DFT results

Calculations on a (1-12)-oriented surface of triclinic CdBr2Cl3 in P-1 with r2SCAN+rVV10 yield a surface energy γ of 0.2 J m⁻².

Calculations on orthorhombic Al2CoSi in Pna21 with r2SCAN yield a calculated E_g of 0.0 eV.

With r2SCAN, we obtain for tetragonal RuCoBaO5 in P42/mmc a largest site-resolved magnetic moment of 1.51 Bohr magnetons, a saturation magnetization of 0.00 T and a FM stabilisation energy against the most favourable competing order of -156.9 meV per magnetic atom.

With r2SCAN+rVV10, we obtain for monoclinic Pt2TeSe4 in Pm a cell volume per atom of 22 Å^3/atom.